Calculations on monoclinic ordered ZnTe<sub>0.5</sub>Se<sub>0.5</sub> (Cm) with r2SCAN+SOC yield an intrinsic thermopower along the most conductive direction at 900 K of -301 μV/K, an undoped Seebeck coefficient along the second-best conducting direction at 900 K of -604 μV/K and a thermopower S at 900 K (undoped, direction of third-highest electrical conductivity) of -700 μV/K.